Computed values

## pristine Cu(111), reaction [C4H9S]* + HfCp(OMe)3 → OMe* + [C4H9S]Hf(C5H5)(OMe)2 (HfCp(OMe)3 = (cyclopentadienyl)trimethoxohafnium) at a full inhibitor layer of butanethiol (bound by BuSH → C4H9S* + ½ H2; 6.1 per nm²), less one molecule per cell,, 1.48 nm² periodic slab, gas held at 10 Pa
transition-state theory on rev-vdW-DF2//r2SCAN+rVV10 results
remark: not checked against measurements; from a constrained structure, not a true saddle; with estimated vibrations
log10 of the net turnover frequency in s⁻¹ at 150 °C, neglecting competing reactions: -38.2
log10 of the net turnover frequency in s⁻¹ at 250 °C, neglecting competing reactions: -31.7
log10 of the net turnover frequency in s⁻¹ at 350 °C, neglecting competing reactions: -27.2

## a-HfO₂ with a surface OH coverage of 6.7 per nm², reaction O-H* + HfCl4 → O-HfCl3* + HCl at a full inhibitor layer of methanethiol (bound by MeSH + OH* → CH3S* + H2O; 3.3 per nm²), in-plane cell area 1.19 nm²
r2SCAN+rVV10 results
remark: not checked against measurements; one patch of a glass that a learned potential made
apparent activation energy relative to the separated reactants: -1.07 eV
energy barrier with respect to the adsorbed state: 0.48 eV
shift of the transition-state energy by the inhibitor, inhibited less uninhibited surface, each at its best site: 0.57 eV
E(adsorbed products) − E(separated reactants): -1.52 eV
net reaction energy with reactants and products at infinite separation: -1.06 eV

## a-SiO₂ with a surface OH coverage of 4.1 per nm², MoCl5 adsorbed on a full inhibitor layer of (dimethylamino)dimethyl(3,3,3-trifluoropropyl)silane (bound by SiMe2(C2H4CF3)(NMe2) + H* → SiC5H10F3* + C2H7N; 2.1 per nm²), 1.45 nm² periodic slab, gas held at 10 Pa
transition-state theory on r2SCAN+rVV10 results
remark: not checked against measurements; one patch of a glass that a learned potential made; the slab has a lower form; with estimated vibrations
common logarithm of the fraction of sites occupied by the intact molecule at equilibrium at 400 °C, disregarding reactions: -8.8

## pristine W(110), reaction [C6H12BO2]* + Hf(NMe2)4 → NMe2* + [C6H12BO2]Hf(NMe2)3* (Hf(NMe2)4 = tetrakis(dimethylamido)hafnium) at a full inhibitor layer of pinacolborane (bound by HBpin → BC6H12O2* + ½ H2; 2.7 per nm²), 1.48 nm² periodic slab, gas held at 10 Pa
transition-state theory on optB88-vdW//r2SCAN+rVV10 results
remark: not checked against measurements; from a constrained structure, not a true saddle; the final products' energy is unknown; with estimated vibrations
log10 of the net turnover frequency in s⁻¹ at 150 °C, neglecting competing reactions: -53.8
log10 of the net turnover frequency in s⁻¹ at 250 °C, neglecting competing reactions: -44.8
log10 of the net turnover frequency in s⁻¹ at 350 °C, neglecting competing reactions: -38.7

## TiN(111), with a full layer of O in the places of the next N, and H on one O in three, carrying the product of O-H* + Mo(NMe2)4 → O-Mo(NMe2)3* + HNMe2, reaction Mo(NMe2)3* + H2 → MoH(NMe2)2* + HNMe2, 0.93 nm² cell
optB88-vdW//r2SCAN+rVV10 results
remark: not checked against measurements; the gaseous product is hardly bound there; the precursor's own reaction is doubtful
E(adsorbed products) − E(separated reactants): 0.82 eV

## bare Ru(0001), Co(CO)3(NO) adsorbed on a full inhibitor layer of (dimethylamino)trimethylsilane (bound by SiMe3(NMe2) → SiC5H14N* + ½ H2; 1.9 per nm²), less one molecule per cell,, 1.57 nm² cell
optB88-vdW//r2SCAN+rVV10 results
remark: not checked against measurements
molecular adsorption energy, E(surface + molecule) − E(surface) − E(molecule): -3.39 eV

## pristine Mo(110), reaction C3H9Si* → CH3* + C2H6Si* at a full inhibitor layer of chlorotrimethylsilane (bound by SiMe3Cl → SiC3H9* + Cl*; 2.0 per nm²), in-plane cell area 1.54 nm²
transition-state theory on optB88-vdW//r2SCAN+rVV10 results
remark: r2SCAN+rVV10 missed its lab check on layers' densities and losses; faster ways of decomposing weren't searched; the product can fall back, so it assumes a further step that takes 1 s; the products may lie far above their lowest places; with estimated vibrations
log10 of the net turnover frequency in s⁻¹ at 150 °C, neglecting competing reactions: -0.7
log10 of the net turnover frequency in s⁻¹ at 250 °C, neglecting competing reactions: -0.6
log10 of the net turnover frequency in s⁻¹ at 350 °C, neglecting competing reactions: -0.6
log10 of the net turnover frequency in s⁻¹ at 450 °C, neglecting competing reactions: -0.6

## amorphous MoO₃, OH coverage 4.1 nm⁻² (native MoOx model), MoO2Cl2 adsorbed on a full inhibitor layer of pyridine (bound by pyridine → C5H4N* + H*; 2.0 per nm²), less one molecule per cell,, 1.46 nm² periodic slab, gas held at 10 Pa
transition-state theory on rev-vdW-DF2//r2SCAN+rVV10 results
remark: not checked against measurements; a better pose may have been missed; its electronic state is in doubt; one patch of a glass that a learned potential made; with estimated vibrations
common logarithm of the fraction of sites occupied by the intact molecule at equilibrium at 400 °C, disregarding reactions: -6.7

## hydroxyl-covered wurtzite ZnO(0001) (bridging OH coverage 5.6 nm⁻²), reaction Hf(NMe2)4 → Hf(NMe2)3* + NMe2* (Hf(NMe2)4 = tetrakis(dimethylamido)hafnium) at a full inhibitor layer of (dimethylamino)trimethylsilane (bound by SiMe3(NMe2) + H* → SiC3H9* + C2H7N; 2.8 per nm²), in-plane cell area 1.44 nm²
optB88-vdW//r2SCAN+rVV10 results
remark: not checked against measurements; in the adsorbed product the ligand only bridges to the surface; the polar slab has an unscreened field
E(adsorbed products) − E(separated reactants): 0.93 eV

## bare cubic TaN(100), distorted, reaction Hf(NMe2)4 → C8H23HfN4* + H* (by C-H scission, on the surface's metal atoms; Hf(NMe2)4 = tetrakis(dimethylamido)hafnium) at a full inhibitor layer of aniline (bound by aniline → C6H6N* + ½ H2; 3.9 per nm²), less one molecule per cell,, 1.54 nm² cell, gas at 10 Pa
transition-state theory on r2SCAN+rVV10 results
remark: not checked against measurements; from a constrained structure, not a true saddle; the ideal slab's distortion is peculiar to this cell; with estimated vibrations
Arrhenius activation energy of the surface reaction starting from the adsorbed state at 250 °C: 1.06 eV
log10(ν / s⁻¹) of the reaction out of the adsorbed state at 250 °C: 6.6
log10(k/s⁻¹) from the adsorbed state at 250 °C: -3.6